First-principles data

formula	case	functional	length of the new As-Ga bond in the product [Å]	length of the new C-Sb bond in the product [Å]
clean GaSb (110)	reaction AsH2C(CH3)3(g) → AsH2* + C(CH3)3* (dissociative adsorption; AsH2 goes to the Ga atom and C(CH3)3 to the Sb atom) at two bonded surface atoms (bare Ga and bare Sb), 1.58 nm² simulation cell	r2SCAN+rVV10	2.46	2.24